In3Ga3P2Sb4 in P2, neutral In-on-P antisite (site 2 of 2), 24-atom cell, from the pure elements / r²SCAN+rVV10 (remark: doubtful: it includes the strain energy of another functional's geometry) / formation energy: 1.01 eV
GaIn4P4As in Cm, neutral arsenic-on-phosphorus antisite defect (As(P)) (site 3 of 4), pure-element reservoirs, 30-atom supercell / LDA (remark: doubtful: it includes the strain energy of another functional's geometry) / formation energy: -0.18 eV
ordered InP0.8Sb0.2 in Cm, neutral phosphorus vacancy (V(P)) (site 1 of 4), pure-element reservoirs, 30-atom supercell / PBE / formation energy: 2.31 eV
ordered WSe1.75Te0.25 in P3m1, neutral tungsten vacancy (V(W)) (site 1 of 4), pure-element reservoirs, 36-atom supercell / rev-vdW-DF2 / formation energy: 3.15 eV
Al3InN3P in Cm, neutral indium-on-aluminum antisite defect (In(Al)) (site 1 of 3), pure-element reservoirs, 24-atom supercell / PBEsol / formation energy: 1.79 eV
MoWSe2Te2 in P3m1, neutral selenium vacancy (V(Se)) (next to 3 Mo), pure-element reservoirs, 24-atom supercell / PET-OMAD-S (machine-learned potential) (remark: doubtful: it includes the strain energy of another functional's geometry) / formation energy: 3.33 eV
In2Ga3As5 in R3m, neutral In-on-Ga antisite (site 1 of 3), 30-atom cell, from the pure elements / PBE / formation energy: 0.17 eV
MoN in P63/mmc, neutral N vacancy, 32-atom cell, N-rich / PBE / formation energy: 1.30 eV
orthorhombic NaH2N, neutral interstitial nitrogen (N(i)), pure-element reservoirs, 32-atom supercell / PBEsol / formation energy: 1.50 eV
ScBi2AlO6 in R3, neutral Bi vacancy (site 2 of 2), 30-atom cell, from the pure elements / MACE-MPA-0 (machine-learned potential) / formation energy: 4.73 eV
ordered Mg0.6Zn0.4O in I4/mmm, neutral zinc vacancy (V(Zn)), pure-element reservoirs, 50-atom supercell / rVV10 (remark: doubtful: it includes the strain energy of another functional's geometry) / formation energy: 3.77 eV
LiGaS2 in Pna21, neutral Li-on-S antisite (site 1 of 2), 32-atom cell, from the pure elements / LDA (remark: doubtful: it includes the strain energy of another functional's geometry) / formation energy: 2.38 eV